When a Nb(111) (Im-3m)/Al2O3(0001) (R-3c) stack is calculated with r²SCAN+rVV10 with HSE06 band edges (remark: this method failed a lab check: a barrier's change between two metals on one substrate), the electron barrier is 3.77 eV and the hole barrier is 4.43 eV.

We ran r²SCAN+rVV10 with HSE06 band edges on a FeAl3Si2(001) (Pbcn)/Sr2ZnN2(001) (I4/mmm) stack (remark: this method failed a lab check: a barrier's change between two metals on one substrate) and found that its electron barrier is 0.22 eV and its hole barrier is 1.40 eV.

When an In(110) (I4/mmm)/LuVO4(110) (I41/amd) stack is calculated with r²SCAN+rVV10 with HSE06 band edges (remark: this method failed a lab check: a barrier's change between two metals on one substrate), the electron barrier is 0.44 eV and the hole barrier is 3.98 eV.

When aluminum substituting for gallium at the Pd(001)/GaAs(001) interface (1.56 x 10^14 cm^-2) is calculated with DFT (r2SCAN) (remark: an idealized interface; this method failed its lab check on Si and Ge), the electron barrier is 0.54 eV and the hole barrier is 0.42 eV.

When a film of Ca(111) on In2O3(110) (bixbyite structure) is calculated with r²SCAN+rVV10 with HSE06 band edges (remark: the interface didn't stay intact), the electron barrier is -0.82 eV.

When the Si(100)–WSi2 interface, with segregated Cl is calculated with r²SCAN with HSE06 band edges (remark: this method failed its lab check), the electron barrier is 0.64 eV and the hole barrier is 0.47 eV.

We ran r²SCAN+rVV10 with HSE06 band edges on an YSi2(103) (I41/amd)/BiGaO3(001) (Pcca) stack (remark: this method failed a lab check: a barrier's change between two metals on one substrate) and found that its electron barrier is 0.76 eV and its hole barrier is 2.18 eV.

We ran r²SCAN with hybrid band edges on the interface between a-Al0.8Ca0.2O1.4 and GaN (remark: a learned potential made the glass; this method failed a lab check: barrier for electrons) and found that its electron barrier is 2.541 eV.

When the N-terminated diamond(110)–ZrC interface is calculated with r²SCAN with HSE06 band edges (remark: this method failed its lab check), the electron barrier is 2.53 eV and the hole barrier is 2.77 eV.

When Cr(100)/single-layer MoTe2 is calculated with r²SCAN+rVV10 with HSE06 band edges (remark: the sheet didn't stay whole; this method failed a lab check: a barrier's change between two contacts, against spectra), the electron barrier is 0.68 eV and the hole barrier is 0.696 eV.

When ZrC(100)/single-layer α-In2Se3 (tetrahedral In down) is calculated with r²SCAN+rVV10 with HSE06 band edges (remark: this method failed a lab check: a barrier's change between two contacts, against spectra), the electron barrier is 0.178 eV and the hole barrier is 1.359 eV.

We ran r²SCAN+rVV10 with HSE06 band edges on monolayer MoS2 on Ti(10-10) (remark: the sheet didn't stay whole; this method failed a lab check: a barrier's change between two contacts, against spectra) and found that its electron barrier is 1.156 eV and its hole barrier is 0.921 eV.

We ran r²SCAN with hybrid band edges on the interface between a-Sc0.8Zn0.2O1.4 and GaN (remark: a learned potential made the glass; this method failed a lab check: barrier for electrons) and found that its electron barrier is 1.41 eV.

When the GaN(0001)–Ni3Ge interface is calculated with r²SCAN with HSE06 band edges (remark: this method failed its lab check), the electron barrier is 1.38 eV and the hole barrier is 1.77 eV.

We ran r²SCAN with HSE06 band edges on ZrN on InP(110) (remark: this method failed a lab check: a barrier's change between two contacts on one III–V crystal; this method failed a lab check: a barrier's change between two nitrides or other such compounds on Si or Ge) and found that its electron barrier is 0.27 eV and its hole barrier is 1.07 eV.

When Ag(111) on Pb-ended PbTiO3(100) (tetragonal perovskite structure) is calculated with r²SCAN+rVV10 with HSE06 band edges, the electron barrier is 1.45 eV.

We ran r²SCAN+rVV10 with HSE06 band edges on a film of Al(111) on Ca-ended CaZrO3(010) (orthorhombic perovskite type) and found that its electron barrier is 0.87 eV.

We ran r²SCAN+rVV10 with HSE06 band edges on a NbTe2(20-1) (C2/m)/ZnS(100) (F-43m) stack (remark: this method failed a lab check: a barrier's change between two metals on one substrate) and found that its electron barrier is 2.55 eV and its hole barrier is 0.85 eV.

When I4/mmm VNi3(001) on P213 ZrOS(100) is calculated with r²SCAN+rVV10 with HSE06 band edges (remark: this method failed a lab check: a barrier's change between two metals on one substrate), the electron barrier is 0.85 eV and the hole barrier is 2.63 eV.

When the O-terminated diamond(100)–CaAl2 interface is calculated with r²SCAN with HSE06 band edges (remark: this method failed its lab check), the electron barrier is 4.56 eV and the hole barrier is 0.74 eV.

When the Si(100)–Ni3Si interface, with segregated P is calculated with r²SCAN with HSE06 band edges (remark: this method failed its lab check), the electron barrier is 0.45 eV and the hole barrier is 0.67 eV.

When a ScNi2(111) (Fd-3m)/CaMg2Bi2(0001) (P-3m1) stack is calculated with r²SCAN+rVV10 with HSE06 band edges (remark: this method failed a lab check: a barrier's change between two metals on one substrate), the electron barrier is 0.52 eV.

We ran r²SCAN+rVV10 with HSE06 band edges on a LuPd(100) (Pm-3m)/TiO2(100) (P42/mnm) stack (remark: this method failed a lab check: a barrier's change between two metals on one substrate) and found that its electron barrier is 0.48 eV and its hole barrier is 2.89 eV.

We ran r²SCAN with HSE06 band edges on the AlAs(001)–Zn interface (remark: this method failed a lab check: a barrier's change between two contacts on one III–V crystal; this method failed a lab check: a barrier's change between two nitrides or other such compounds on Si or Ge) and found that its electron barrier is 1.02 eV and its hole barrier is 0.98 eV.